First-principles data

scheelite-type HfSiO4 [I4_1/a], element: O by r2SCAN, with a core hole → mean O 1s binding energy with a core hole 528.76 eV, range of the O 1s binding energies over the sites 0.00 eV
tetragonal CsLiCa2Re2O10 [P4/nmm], element: O by r2SCAN, with a core hole → mean O 1s binding energy with a core hole 528.91 eV, range of the O 1s binding energies over the sites 1.24 eV